Computed values

Task: estimate the DFT-r2SCAN result for a substitutional Pd impurity at the Au site in AuCu3 in Pmmm (1 in every 8 substituted).
Answer: lattice constant a 2.707 Å, lattice constant b 3.553 Å, lattice constant c 5.396 Å, mean distance from the doped site to its 12 nearest neighbours 2.661 Å and change in volume per atom -0.705 %

Q: What does r2SCAN+rVV10 give for Al3CoRu2 in P4/nmm?
A: The density of states within about 0.4 eV of the Fermi level is 0.609 states/eV per atom.